Simulation summary

- ZnCdMgO3 in P3m1, -1.5% (0001) biaxial strain, out-of-plane dimension fixed: PBEsol calculated lowest direct bandgap 0.523 eV
- IrCsS2 in P-3m1: r2SCAN hole eff. mass (directional harmonic avg.) 0.955 m_e
- CrLiBr4 in I-4: HSE06 net magnetic moment μ 0.00 μ_B/atom
- ordered Al0.75Ga0.25P0.5As0.5 in Amm2, uniaxial strain ε = +1.6% along [100]: r2SCAN+D3(BJ) (remark: without LO-TO splitting) ω_max(Γ) 429 cm-1
- PbZn2BeTe4 in P-42m: PBEsol calculated electronic band gap 0.00 eV
- MoHf3C4 in Pm-3m: r2SCAN formation energy from the elements -0.84 eV per atom
- AlGaAsN in Pmc21: PET-OMAD-S (machine-learned potential) formation energy from the elements -0.49 eV per atom
- PtBaSeO6 in P312: PBEsol V/N 14.3 A^3/atom
- RbAlSi in P-6m2: AM05 lowest Γ-point phonon frequency excluding acoustic modes (imaginary reported as negative) 81.65 cm-1
- Tl2AgRhH6 in P-3m1: PET-OMAD-S (machine-learned potential) (remark: without LO-TO splitting) ω_max(Γ) 1847 cm-1
- CuAl in P6/mmm, uniaxial strain ε = +1.2% along [1-100]: HSEsol DOS near EF (about ±0.2 eV) 0.244 states/eV per atom, energy relative to the unstrained structure 0.416 meV per atom, uniaxial tensile stress (negative in compression) 1.126 GPa
- Ta2BaO6 in P-31m: HSE12s calculated electronic band gap 6.29 eV [expt.: Ta2BaO6 (orthorhombic): band gap = 4.1 eV]